Simulation summary

HSE06 on r²SCAN geometries run on a-InGaZnO4 obtained at a quenching rate of 3 K ps⁻¹, Zn atom (bonded to 5 O; 2.48 Å from the defect) at interstitial H (charge +1; as a hydroxyl; nearest metals Zn at 2.5 Å, Zn at 2.6 Å, In at 2.7 Å, Zn at 2.9 Å and Zn at 3.0 Å) (remark: such values missed their lab check; a learned potential made the glass) finished: quadrupole coupling C_Q of ⁶⁷Zn = -13.5 MHz
r²SCAN ΔSCF on r²SCAN+rVV10 geometries run on clean (111) surface of iridium, C atom (in C8H13Pt; bonded to 3 H and Pt; one of 2 alike) of the adsorbed product of the step Pt(MeCp)Me3 → Pt(MeCp)Me2* + Me*, coverage 0.98 × 10¹⁴ cm⁻² (remark: not checked against measurements; the product may have lower forms) finished: core-level C 1s binding-energy shift (relative to C bonded to 3 H and Pt in gaseous Pt(MeCp)Me3, after adding the adsorbate-free surface's work function) = -0.72 eV, initial-state part of the C 1s shift (relative to C bonded to 3 H and Pt in gaseous Pt(MeCp)Me3, after adding the adsorbate-free surface's work function) = 1.58 eV, final-state (screening) part of the C 1s shift (relative to C bonded to 3 H and Pt in gaseous Pt(MeCp)Me3, after adding the adsorbate-free surface's work function) = -2.30 eV